PET-OMat-S (machine-learned potential) predicts that Co2Cu3NiAl6 (Pm) (+1.5% uniaxial strain along [001]) has an energy relative to the unstrained cell of 1.509 meV/atom and a uniaxial stress, positive in tension of 2.638 GPa. r2SCAN predicts that Sr2GaP2O8F2 (P21/c) (+0.75% biaxial strain parallel to (001)) has an energy relative to the unstrained cell of 0.673 meV/atom and a mean in-plane stress, positive in tension of 1.125 GPa. r2SCAN+rVV10 predicts that Mo3WO12 (Cm) (+2% biaxial strain in the (001) plane) has an energy relative to the unstrained cell of 7.466 meV/atom and a mean in-plane stress, positive in tension of 4.808 GPa. MACE-MPA-0 (machine-learned potential) gives CdZn5SSe5 (P3m1) (-1.6% [11-20] uniaxial strain) an energy relative to the unstrained cell of 1.303 meV/atom and a uniaxial stress, positive in tension of -1.086 GPa.